First-principles data

| Formula | Symmetry | System | Functional | Remark | Result |
|---|---|---|---|---|---|
| Mg2Cd2ZnHgTe6 | C2 | - | PBE | - | volume 34.2 A^3/atom |
| InAl2Sb3 | Imm2 | (100) surface, 4.4 Å film | PBEsol+D3(BJ) | - | CBM depth below vacuum 3.50 eV |
| ordered Ga0.5Al0.5Sb | Cm | - | PBE | - | E_f 0.05 eV/atom |
| AlBN2 | Pmc2_1 | (010) face, 15.1 Å slab | vdW-DF | doubtful: it includes the strain energy of another functional's geometry | surface energy σ 2.96 J m⁻² |
| VW2SiGe5 | Cm | - | MACE-MPA-0 (machine-learned potential) | - | shear sound speed (polycrystalline) 3.574 km s⁻¹; Debye characteristic temperature from elastic data 476.9 K |
| Pd2Pt2TeSe3S4 | - | sheet | PBEsol | - | mixing enthalpy ΔH_mix with respect to PdPtSe2S2 and PdPtTe2S2 in the same 2D structure -1.906 meV atom⁻¹ |
| SnMgO2 | P2_1/m | (010) face, 7.0 Å slab | LDA | - | VBM depth below vacuum 4.91 eV |
| CuInSe2 | P3m1 | - | PBE | - | theoretical HOMO-LUMO energy gap ΔEHL 0.000 eV |